Calculated properties

Task: estimate the r2SCAN result for CNTi2 (Imma).
Answer: width of the hyperbolic range of photon energy 0.00 eV, chroma C* 8, lightness L* 61, redness a* 1, yellowness b* -8 and least plasma energy over polarisations 5.69 eV

Q: What does r2SCAN give for BaCaPd (P2_1/c)?
A: The width of the hyperbolic range of photon energy is 0.00 eV, the chroma C* is 10, the lightness L* is 75, the redness a* is 3, the yellowness b* is 10 and the least plasma energy over polarisations is 1.81 eV.

Task: estimate the r2SCAN result for Mn4FeGe (Cmmm).
Answer: width of the hyperbolic range of photon energy 0.08 eV, chroma C* 6, lightness L* 81, redness a* -1, yellowness b* 5 and least plasma energy over polarisations 0.89 eV

Q: What does r2SCAN give for AlOTi3 (Cmcm)?
A: The width of the hyperbolic range of photon energy is 0.00 eV, the chroma C* is 3, the lightness L* is 78, the redness a* is -1, the yellowness b* is 2 and the least plasma energy over polarisations is 2.12 eV.

Task: estimate the r2SCAN result for Fe4Si7Ta4 (I4/mmm).
Answer: width of the hyperbolic range of photon energy 0.00 eV, chroma C* 5, lightness L* 75.8, redness a* 2, yellowness b* 5 and least plasma energy over polarisations 2.14 eV

Task: estimate the r2SCAN result for Y3Cu2Al7 (R-3m).
Answer: width of the hyperbolic range of photon energy 0.00 eV, chroma C* 0.0, lightness L* 81, redness a* 0.00, yellowness b* 0.0 and least plasma energy over polarisations 3.49 eV

Q: What does r2SCAN+rVV10 give for S2TeY4 (R-3m)?
A: The width of the hyperbolic range of photon energy is 0.00 eV, the chroma C* is 20, the lightness L* is 73, the redness a* is -1, the yellowness b* is 20 and the least plasma energy over polarisations is 1.06 eV.

Task: estimate the r2SCAN result for Ca2NiPd2 (Immm).
Answer: width of the hyperbolic range of photon energy 0.00 eV, chroma C* 3, lightness L* 77, redness a* 3, yellowness b* -1 and least plasma energy over polarisations 2.85 eV

Task: estimate the r2SCAN result for Ge4HfScZr4 (P4/m).
Answer: width of the hyperbolic range of photon energy 0.00 eV, chroma C* 3, lightness L* 74, redness a* -1, yellowness b* 3 and least plasma energy over polarisations 2.33 eV

Task: estimate the r2SCAN result for MgPd2 (Pnma).
Answer: width of the hyperbolic range of photon energy 0.00 eV, chroma C* 5.3, lightness L* 82, redness a* 0.00, yellowness b* 5 and least plasma energy over polarisations 3.74 eV

Q: What does r2SCAN give for Ni2O3 (R-3c)?
A: The width of the hyperbolic range of photon energy is 0.00 eV, the chroma C* is 8, the lightness L* is 66, the redness a* is -3, the yellowness b* is -8 and the least plasma energy over polarisations is 2.10 eV.

Task: estimate the r2SCAN result for IrNdSi3 (I4mm).
Answer: width of the hyperbolic range of photon energy 0.00 eV, chroma C* 2, lightness L* 78, redness a* 1, yellowness b* 2 and least plasma energy over polarisations 3.93 eV

Q: What does r2SCAN+rVV10 give for Bi2CY4 (I4/mmm)?
A: The width of the hyperbolic range of photon energy is 0.00 eV, the chroma C* is 10, the lightness L* is 63, the redness a* is -2, the yellowness b* is -9 and the least plasma energy over polarisations is 2.70 eV.

Q: What does r2SCAN give for B2Co5Ga (Immm)?
A: The width of the hyperbolic range of photon energy is 0.00 eV, the chroma C* is 6, the lightness L* is 78, the redness a* is 1, the yellowness b* is 6 and the least plasma energy over polarisations is 4.33 eV.

Task: estimate the r2SCAN result for Ta3W (Immm).
Answer: width of the hyperbolic range of photon energy 0.00 eV, chroma C* 1, lightness L* 75, redness a* 1, yellowness b* 0.0 and least plasma energy over polarisations 5.70 eV

Q: What does r2SCAN give for Nb2S (C2/m)?
A: The width of the hyperbolic range of photon energy is 0.00 eV, the chroma C* is 3, the lightness L* is 78.1, the redness a* is 0.00, the yellowness b* is 3 and the least plasma energy over polarisations is 2.45 eV.

Task: estimate the r2SCAN result for La3In7 (Cmmm).
Answer: width of the hyperbolic range of photon energy 0.00 eV, chroma C* 4, lightness L* 87, redness a* -1, yellowness b* 4 and least plasma energy over polarisations 2.83 eV

Q: What does r2SCAN give for Zr8C3N2 (C2/m)?
A: The width of the hyperbolic range of photon energy is 0.00 eV, the chroma C* is 9, the lightness L* is 75, the redness a* is 1, the yellowness b* is 9 and the least plasma energy over polarisations is 2.02 eV.

Task: estimate the r2SCAN result for MnNi4Zn3 (R-3m).
Answer: width of the hyperbolic range of photon energy 0.00 eV, chroma C* 8, lightness L* 79, redness a* -1, yellowness b* 8 and least plasma energy over polarisations 5.71 eV

Q: What does r2SCAN give for W2C (P-31m)?
A: The width of the hyperbolic range of photon energy is 0.00 eV, the chroma C* is 1, the lightness L* is 76.8, the redness a* is 0.00, the yellowness b* is 1 and the least plasma energy over polarisations is 5.03 eV.

Task: estimate the r2SCAN result for Sb3Se6Si (R3).
Answer: width of the hyperbolic range of photon energy 0.00 eV, chroma C* 3, lightness L* 72, redness a* 1, yellowness b* -3 and least plasma energy over polarisations 1.88 eV

Q: What does r2SCAN give for SrCu9Zn2 (I41/amd)?
A: The width of the hyperbolic range of photon energy is 0.00 eV, the chroma C* is 12, the lightness L* is 87, the redness a* is 6, the yellowness b* is 10 and the least plasma energy over polarisations is 4.21 eV.

Q: What does r2SCAN give for Bi4Pt3Te2 (P31m)?
A: The width of the hyperbolic range of photon energy is 0.00 eV, the chroma C* is 4, the lightness L* is 80, the redness a* is 0.00, the yellowness b* is -4 and the least plasma energy over polarisations is 4.39 eV.

Q: What does r2SCAN give for La3Mn4Sn4 (Immm)?
A: The width of the hyperbolic range of photon energy is 0.00 eV, the chroma C* is 3, the lightness L* is 76.1, the redness a* is -2, the yellowness b* is 2 and the least plasma energy over polarisations is 1.36 eV.

Task: estimate the r2SCAN result for KSbO3-type Ir3La3O11.
Answer: width of the hyperbolic range of photon energy 0.00 eV, chroma C* 9, lightness L* 48, redness a* -7, yellowness b* -6 and least plasma energy over polarisations 0.61 eV

Q: What does r2SCAN give for ScSn3 (Pm-3m)?
A: The width of the hyperbolic range of photon energy is 0.00 eV, the chroma C* is 0.0, the lightness L* is 87, the redness a* is 0.00, the yellowness b* is 0.0 and the least plasma energy over polarisations is 7.30 eV.

Task: estimate the r2SCAN result for BiNi2S (P4/nmm).
Answer: width of the hyperbolic range of photon energy 0.00 eV, chroma C* 5, lightness L* 82.8, redness a* -1, yellowness b* 5 and least plasma energy over polarisations 3.64 eV

Q: What does r2SCAN give for Cu2ZnGeTe4 (I-4)?
A: The width of the hyperbolic range of photon energy is 0.00 eV, the chroma C* is 7, the lightness L* is 62.4, the redness a* is -2, the yellowness b* is -7 and the share of sunlight that a flat surface absorbs is 65 %.

Task: estimate the r2SCAN result for full-Heusler Ni2HfSn (Fm-3m).
Answer: width of the hyperbolic range of photon energy 0.00 eV, chroma C* 2, lightness L* 72.1, redness a* -2, yellowness b* 1 and least plasma energy over polarisations 4.14 eV

Q: What does r2SCAN give for RhZn6 (Cmmm)?
A: The width of the hyperbolic range of photon energy is 0.00 eV, the chroma C* is 3, the lightness L* is 75, the redness a* is 2, the yellowness b* is -2 and the least plasma energy over polarisations is 5.00 eV.

Q: What does r2SCAN give for AlFe2Sc6 (Immm)?
A: The width of the hyperbolic range of photon energy is 0.00 eV, the chroma C* is 2, the lightness L* is 78.6, the redness a* is 0.00, the yellowness b* is 2 and the least plasma energy over polarisations is 1.17 eV.

Task: estimate the r2SCAN result for Al2MgSi2 (P-3m1).
Answer: width of the hyperbolic range of photon energy 0.00 eV, chroma C* 7, lightness L* 79, redness a* -3, yellowness b* -6 and least plasma energy over polarisations 1.95 eV